Simulation summary

compound  symmetry  theory  result
La₃PdIn₅  P6̄2m, no. 189  DFT-r2SCAN  energy of formation -0.7 eV per atom
RbK2AlF6  P21/c  DFT-r2SCAN  electron density of states mass 0.55 m_e; effective density of conduction states at 300 K 1e+19 per cm³; distance to the next conduction band 1.90 eV; hole mass 19 m_e; hole density of states mass 18 m_e; effective density of valence states at 300 K 1.9e+21 per cm³
NbAt4  C2/m  r2SCAN+rVV10  energy of formation -0.3 eV per atom
TiRh2Zn  Fm-3m  DFT-r2SCAN  wavelength (dip in reflectance) 520 nm; reflectance (dip in reflectance) 41 %
Ra₂CmTaO₆  Fm3̄m, no. 225  DFT-r2SCAN  field gradient Vzz (Ra) -0.006 ×10²¹ V/m²; field gradient's asymmetry (Ra) 0.00; field gradient Vzz (Ta) -0.007 ×10²¹ V/m²; field gradient's asymmetry (Ta) 0.00; quadrupole coupling size (Ta) 0.537 MHz; highest NQR line (Ta) 0.115 MHz
Cs2HgO2  I4/mmm  r2SCAN+rVV10  gap slope with pressure -75.6 meV/GPa; theoretical gap slope with log volume 2.06 eV; theoretical least direct gap slope with log volume 1.58 eV; hydrostatic bulk modulus 27.2 GPa
Cu₂MnSnTe₃S  Cm, no. 8  r2SCAN+rVV10 shifted to the HSE06 gap  refractive index at long wavelengths 3.33; electronic permittivity 11.1; refractive index at 589 nm 3.23; birefringence at long wavelengths 0.309; birefringence at 589 nm 0.330; onset of direct absorption at 1 per μm 0.91 eV
hexagonal close-packed lutecium  -  DFT-r2SCAN  electrons per atom (filled shells, Lu 5d) 2.1; band centre from the Fermi level (filled shells, Lu 5d) -1.23 eV; electrons per atom (filled shells, Lu 4f) 14; band centre from the Fermi level (filled shells, Lu 4f) -5.04 eV